First-principles data

Formula	Space group	System	Theory	Remark	Result
ordered GeSe0.75S0.25	P-1, #2	P-on-Se substitution (P_Se), alloy with ordered site occupancy, 2i crystallographic site with 3 adjacent germanium atoms, 2.56 Å away on average	HSE06	-	P–Se nearest-neighbour bond length for charge +1 2.33 angstrom; displacement of P from the lattice site in charge state +1 0.84 angstrom; P–Ge nearest-neighbour bond length for charge -1 2.43 angstrom; displacement of P from the lattice site in charge state -1 0.10 angstrom
monoclinic HfO2	P21/c	Lu on Hf's site next to Nb on Hf's site, charge -1, spin 1/2, about C1 symmetry, nucleus: O with 1 Nb at 2.02 Å and 2 Hf at 2.07 to 2.12 Å, 2.02 Å from the atom with the most spin	PBEsol on HSE06 geometries	-	isotropic hyperfine parameter a for ¹⁷O 4.00 MHz; uniaxial hyperfine constant b of the oxygen-17 nucleus (A∥ = a + 2b) -3.47 MHz; spin-up minus spin-down electron count in the atom's Voronoi cell 0.033 electrons
H/Ru(0001) (1 ML, fcc hollow)	-	C atom (in C8H22N2Si; bonded to 3 H and C; C-C 1.53 Å) of reacted SiH2(NHtBu)2 (turned into C8H23N2Si (with H from the slab, on Ru)), θ = 0.63 nm⁻²	RPBE ΔSCF on r²SCAN+rVV10 geometries	not checked against measurements; other products may be lower; the hole is probably overscreened in this small cell	core-level C 1s binding-energy shift (relative to C bonded to 3 H and C in gaseous SiH2(NHtBu)2, after adding the adsorbate-free surface's work function) -0.53 eV
TaN	P-62m, #189	B interstitial defect (B_i), ground-state site, B source: B2H6, by-product: H2	RPBE on rescaled r²SCAN geometries	not checked against measurements	energy of solution ΔE_sol (ZPE not included) 3.23 eV; impurity solution energy after r2SCAN zero-point correction 2.93 eV